Compound  Space group  Functional  Result
tetragonal ScIrZn2  I4/mmm  r2SCAN  states at Fermi level with spin-orbit coupling 0.31 per eV per atom; cohesive energy with spin-orbit coupling 3.92 eV/atom
orthorhombic BaCu3InS4  Ama2  r2SCAN  distance to the next valence band 0.11 eV
NiPd4Cu  P4/mmm  r2SCAN  site moments (Ni) 1.11 μB
monoclinic ordered K0.2Na0.8Br  C2/m  HSE06  computed band gap 5.5 eV
stannite-type Cu2MgSnSe4  -  r2SCAN  bulk over shear modulus 2.68; longitudinal sound speed 4.19 km/s; transverse sound speed 2.09 km/s; mean sound speed 2.35 km/s; Debye temperature 242 K; minimum lattice thermal conductivity 0.56 W/(m K)
monoclinic C12H16CuN4O4  P2_1/c  r2SCAN+rVV10  electrons per atom (filled shells, N 2p) 3.2; band centre from the valence band top (filled shells, N 2p) -5.95 eV; electrons per atom (filled shells, H 1s) 0.6; band centre from the valence band top (filled shells, H 1s) -6.46 eV; electrons per atom (filled shells, Cu 3d) 9.2; band centre from the valence band top (filled shells, Cu 3d) -2.34 eV
tetragonal La2Rh4Ge3As  P-4m2  r2SCAN  bulk modulus 140 GPa
orthorhombic CaAg2F4  Cmmm  r2SCAN  bulk over shear modulus 3.65; longitudinal sound speed 3.47 km/s; transverse sound speed 1.55 km/s; mean sound speed 1.75 km/s; Debye temperature 202 K; minimum lattice thermal conductivity 0.55 W/(m K)